| crystal | system | theory | remark | result |
|---|---|---|---|---|
| the reaction CH3CH2OH* → CH2CH2OH* + H* on Ru(0001) precovered with 1.3 hfac per nm² | 1.59 nm² cell, hfac: hexafluoroacetylacetonate | optB88-vdW//rev-vdW-DF2 | the same calculation in rev-vdW-DF2 missed its lab check on clean surfaces' barriers | forward activation barrier from the adsorbed reactant 0.88 eV; reverse activation energy relative to the separately adsorbed products 0.86 eV |
| surface reaction CHCCO_ads → CHC_ads + CO_ads over Rh(100) | - | rev-vdW-DF2 | this method missed its lab check | forward activation barrier from the adsorbed reactant 0.43 eV |
| elementary step HCOOH* → HCO* + OH* on Mo(110) at an O precoverage of 10.7 nm⁻² | supercell area of 1.12 nm² | RPBE//rev-vdW-DF2 | the layer rearranges into a lower form than its reference; the layer has a lower arrangement that the search missed; the barrier may be far too high, as the path may not begin at the reactant's lowest pose; counts from the reactant's rearranged layer; the top may be too high, as its layer is in a higher form than the reactant's | forward activation barrier from the adsorbed reactant 0.69 eV |
| reaction Ir(MeCp)(chd)* → Ir(cyclo[CH2CHCHCHCHCH])(MeCp)* + H* on Ir(211) | chd: 1,3-cyclohexadiene | RPBE//rev-vdW-DF2 | an adsorbate's ring lies on the surface, and has nearly left its metal; DFT didn't follow the whole path | forward activation barrier from the adsorbed reactant 0.99 eV |